Calculations on Mg₄SiS₆ [Cc, no. 9] with r2SCAN yield a largest principal value of the r2SCAN BTE lattice thermal conductivity tensor at room temperature of 1.38 W m⁻¹ K⁻¹.

Calculations on PdGeS [Pca2₁, no. 29] with r2SCAN yield a largest principal value of the r2SCAN BTE lattice thermal conductivity tensor at room temperature of 19.45 W m⁻¹ K⁻¹.

With r2SCAN, we obtain for IrAuSe₄ [P2/m, no. 10] a largest principal value of the r2SCAN BTE lattice thermal conductivity tensor at room temperature of 34.26 W m⁻¹ K⁻¹.

Calculations on Mg3ZnS4 [P-43m] with r2SCAN yield a largest principal value of the r2SCAN BTE lattice thermal conductivity tensor at room temperature of 17.75 W m⁻¹ K⁻¹.

With r2SCAN, we obtain for Tb₂SeS₂ [Immm, no. 71] a largest principal value of the r2SCAN BTE lattice thermal conductivity tensor at room temperature of 7.49 W m⁻¹ K⁻¹.

With r2SCAN, we obtain for MgSnP2 [I-42d] a largest principal value of the r2SCAN BTE lattice thermal conductivity tensor at room temperature of 21.49 W m⁻¹ K⁻¹.

Calculations on BeSnP2 [I-42d] with r2SCAN yield a largest principal value of the r2SCAN BTE lattice thermal conductivity tensor at room temperature of 36.96 W m⁻¹ K⁻¹ and a κL(isotopically pure)/κL(natural) − 1 (r2SCAN, 300 K) of 18.37 %.

With r2SCAN+rVV10, we obtain for AgIn2PSe2 [I-4m2] a largest principal value of the r2SCAN BTE lattice thermal conductivity tensor at room temperature of 1.63 W m⁻¹ K⁻¹.

Calculations on HgCd4S5 [I-4m2] (temperature: 300) with r2SCAN yield a largest principal value of the r2SCAN BTE lattice thermal conductivity tensor at room temperature of 2.85 W m⁻¹ K⁻¹, an average lattice thermal conductivity κL at room temperature without isotope scattering (Boltzmann transport equation, r2SCAN) of 2.40 W m⁻¹ K⁻¹, a relative weight of four-phonon processes in the scattering of heat-conducting phonons at room temperature (r2SCAN Boltzmann transport) of 31.8 %, a Λ50 at room temperature (phonon BTE, r2SCAN) of 16.3 nm, a BTE-calculated LTC along the a axis at room temperature using r2SCAN of 2.85 W m⁻¹ K⁻¹ and a lattice thermal conductivity along the b axis at room temperature (BTE, r2SCAN) of 2.85 W m⁻¹ K⁻¹.

Calculations on AlGeTe₃ [R-3, no. 148] (temperature: 300) with r2SCAN+rVV10 yield a largest principal value of the r2SCAN BTE lattice thermal conductivity tensor at room temperature of 5.19 W m⁻¹ K⁻¹, an average lattice thermal conductivity κL at room temperature without isotope scattering (Boltzmann transport equation, r2SCAN) of 3.92 W m⁻¹ K⁻¹, a relative weight of four-phonon processes in the scattering of heat-conducting phonons at room temperature (r2SCAN Boltzmann transport) of 5.3 %, a Λ50 at room temperature (phonon BTE, r2SCAN) of 46.4 nm, a BTE-calculated LTC along the a axis at room temperature using r2SCAN of 5.19 W m⁻¹ K⁻¹ and a lattice thermal conductivity along the b axis at room temperature (BTE, r2SCAN) of 5.19 W m⁻¹ K⁻¹.

Calculations on Mg₃SeS₂ [Cc, no. 9] with r2SCAN+rVV10 yield a largest principal value of the r2SCAN BTE lattice thermal conductivity tensor at room temperature of 13.98 W m⁻¹ K⁻¹.

With r2SCAN, we obtain for GaCu₂BS₄ [I-42m, no. 121] (temperature: 300) a largest principal value of the r2SCAN BTE lattice thermal conductivity tensor at room temperature of 9.03 W m⁻¹ K⁻¹, an average lattice thermal conductivity κL at room temperature without isotope scattering (Boltzmann transport equation, r2SCAN) of 8.38 W m⁻¹ K⁻¹, a relative weight of four-phonon processes in the scattering of heat-conducting phonons at room temperature (r2SCAN Boltzmann transport) of 10.7 %, a Λ50 at room temperature (phonon BTE, r2SCAN) of 111.5 nm, a BTE-calculated LTC along the a axis at room temperature using r2SCAN of 9.03 W m⁻¹ K⁻¹ and a lattice thermal conductivity along the b axis at room temperature (BTE, r2SCAN) of 9.03 W m⁻¹ K⁻¹.

With r2SCAN+rVV10, we obtain for Cs₂GeSe₃ [C2/m, no. 12] a largest principal value of the r2SCAN BTE lattice thermal conductivity tensor at room temperature of 0.64 W m⁻¹ K⁻¹.

With r2SCAN, we obtain for Cd₃K₂Cs₂O₅ [P-1, no. 2] a largest principal value of the r2SCAN BTE lattice thermal conductivity tensor at room temperature of 1.01 W m⁻¹ K⁻¹.

With r2SCAN, we obtain for BaSeF [C2/m, no. 12] a largest principal value of the r2SCAN BTE lattice thermal conductivity tensor at room temperature of 2.60 W m⁻¹ K⁻¹.

With r2SCAN, we obtain for PaDyO₄ [P4/mmm, no. 123] a largest principal value of the r2SCAN BTE lattice thermal conductivity tensor at room temperature of 12.00 W m⁻¹ K⁻¹.

With r2SCAN+rVV10, we obtain for InMg₂AgS₄ [Pmn2₁, no. 31] (temperature: 300) a largest principal value of the r2SCAN BTE lattice thermal conductivity tensor at room temperature of 2.85 W m⁻¹ K⁻¹, an average lattice thermal conductivity κL at room temperature without isotope scattering (Boltzmann transport equation, r2SCAN) of 2.37 W m⁻¹ K⁻¹, a r2SCAN+rVV10 four-phonon scattering fraction for heat-carrying modes at room temperature of 21.7 %, a Λ50 at room temperature (phonon BTE, r2SCAN) of 52.6 nm, a BTE-calculated LTC along the a axis at room temperature using r2SCAN of 2.85 W m⁻¹ K⁻¹ and a lattice thermal conductivity along the b axis at room temperature (BTE, r2SCAN) of 1.98 W m⁻¹ K⁻¹.

With r2SCAN, we obtain for CdBaPF [P4/nmm, no. 129] a largest principal value of the r2SCAN BTE lattice thermal conductivity tensor at room temperature of 5.07 W m⁻¹ K⁻¹ and a κL(isotopically pure)/κL(natural) − 1 (r2SCAN, 300 K) of 1.12 %.

Calculations on Be2TeSe [I-42d] with r2SCAN yield a largest principal value of the r2SCAN BTE lattice thermal conductivity tensor at room temperature of 42.63 W m⁻¹ K⁻¹.

Calculations on BaTm2O4 [Cmcm] with r2SCAN yield a largest principal value of the r2SCAN BTE lattice thermal conductivity tensor at room temperature of 10.32 W m⁻¹ K⁻¹.

Calculations on Ga2BiP [I-42d] with r2SCAN+rVV10 yield a largest principal value of the r2SCAN BTE lattice thermal conductivity tensor at room temperature of 13.10 W m⁻¹ K⁻¹.

Calculations on NaGeSbO5 [C2/c] with r2SCAN+rVV10 yield a largest principal value of the r2SCAN BTE lattice thermal conductivity tensor at room temperature of 4.56 W m⁻¹ K⁻¹.

With r2SCAN, we obtain for Sn₂BaS₅ [Pccn, no. 56] a largest principal value of the r2SCAN BTE lattice thermal conductivity tensor at room temperature of 2.04 W m⁻¹ K⁻¹.

With r2SCAN+rVV10, we obtain for Ga₅As₃Te₃ [Cm, no. 8] (temperature: 300) a largest principal value of the r2SCAN BTE lattice thermal conductivity tensor at room temperature of 8.80 W m⁻¹ K⁻¹, an average lattice thermal conductivity κL at room temperature without isotope scattering (Boltzmann transport equation, r2SCAN) of 8.22 W m⁻¹ K⁻¹, a relative weight of four-phonon processes in the scattering of heat-conducting phonons at room temperature (r2SCAN Boltzmann transport) of 6.4 %, a Λ50 at room temperature (phonon BTE, r2SCAN) of 120.9 nm, a BTE-calculated LTC along the a axis at room temperature using r2SCAN of 8.09 W m⁻¹ K⁻¹ and a lattice thermal conductivity along the b axis at room temperature (BTE, r2SCAN) of 7.31 W m⁻¹ K⁻¹.